Calculated properties

crystal; space group; system; functional; surface formation energy [J/m²]
PdGeF₆; R3̄; (0001)-oriented surface; r2SCAN; 0.7
SrGe₂ (strontium germanide); Pnma; (010)-oriented surface; r2SCAN; 0.6
Rb₄P₂Se₉; C2/c; (111̄)-oriented surface; r2SCAN+rVV10; 0.3
Ti3InN; Pm-3m; (111) surface; PBEsol; 2.1